ordered CuIn₀.₅Ga₀.₅O₂ [C2/m] by PBEsol+U → calculated min. direct gap 1.602 eV
MoNbSe₃Te [P3m1], (0001) biaxial strain, ε = -2% by HSE06+D3(BJ) → N(E) within ~0.2 eV of EF 0.369 states/eV per atom, strain energy 12.12 meV per atom, average in-plane stress (σxx + σyy)/2 (tensile > 0) -4.643 GPa
MgCuAgSiTe₄ [I4̄], at the lattice parameters of AgCuCdSiTe₄ by PET-OMat-S (machine-learned potential) (remark: without LO-TO splitting) → highest-frequency Γ mode without LO–TO splitting 335 cm-1
Sc₂SbTe [R3m] by GGA-PBEsol → V/N 25 Å3/atom